In3Te4 in P-43m by r²SCAN+rVV10 → reflectance (λ = 450 nm) 36 %, reflectance (λ = 550 nm) 32 %, reflectance (λ = 633 nm) 24 %, reflectance (λ = 650 nm) 23 %
Cs5TcO4Cl2 in Amm2 by r²SCAN+rVV10 → computed E_g (direct) 1.60 eV
CuAu-ordered Ga2SbAs in P-4m2 by r²SCAN+rVV10 → energy above the hull (EAH) 35 meV per atom, cohesive energy 3.27 eV/atom, crystallographic density D_x 5.49 g/cm^3, heat of formation with spin-orbit effects included -0.288 eV/atom
Nb3AsTe3 in P63/m by r2SCAN meta-GGA → B_0 72 GPa
K3AcNb2O8 in P-3m1 by r2SCAN meta-GGA → computed E_g (direct) 4.78 eV, computed SOC-corrected band gap 4.74 eV
Ca2Ni4InAs3 in P-4m2 by r2SCAN meta-GGA → d_NN(Ni–As) 2.31 angstrom, d_NN(Ni–In) 2.50 angstrom, d_NN(Ca–As) 3.10 angstrom
CuPdTe3 in P21/m by r²SCAN+rVV10 → d_NN(Cu–Te) 2.51 angstrom, d_NN(Pd–Te) 2.67 angstrom
Na3RaAs2 in Immm by r²SCAN+rVV10 → energy separation between the two highest valence bands 0.00 eV
HfPSe in P4/nmm by r²SCAN+rVV10 → N(E_F) 0.24 per eV per atom
Sc3ZrAl4 in Pmma by r2SCAN meta-GGA → worst-axis ρ_0λ 37.9 ×10⁻¹⁶ Ω m²
K3Li3As2 in R-3m by r²SCAN+rVV10 → energy separation between the two highest valence bands 0.00 eV
Sc4AgAu2Ga in R-3m by r2SCAN meta-GGA → Bader partial charge averaged over Sc sites 1.59 e, Bader partial charge averaged over Ag sites -1.16 e, Bader partial charge averaged over Au sites -1.96 e, Bader partial charge averaged over Ga sites -1.27 e
Mg2Nb2MoO8 in C2/c by r²SCAN+U → energy above the hull (EAH) 86 meV per atom, crystallographic density D_x 5.13 g/cm^3
NH4MnBr3 in P63 by r²SCAN+U+rVV10 shifted to the HSE06 gap → direct absorption onset at α = 1 μm⁻¹ 4.84 eV, computed E_onset − E_g 0.14 eV, direct absorption onset at α = 10 μm⁻¹ 5.02 eV, direct absorption coefficient at 589 nm 0.00 per μm, limiting efficiency of a 0.5-micrometre-thick solar cell based on the direct absorption spectrum 0.0 %
K3DyBi2Se6 in C2/m by r²SCAN+rVV10 shifted to the HSE06 gap → index of refraction at 589 nm for light polarized perpendicular to the ab-plane 2.76, n (E ∥ a, λ = 589 nm) 3.18, RI at 589 nm (along b) 3.18
La2Pt15Ag2 in R-3m by r2SCAN meta-GGA → La 5d contribution to N(E_F) in states per eV per La atom 0.21, La 4f contribution to N(E_F) in states per eV per La atom 0.052, Pt 5d contribution to N(E_F) in states per eV per Pt atom 0.70, Ag 4d contribution to N(E_F) in states per eV per Ag atom 0.062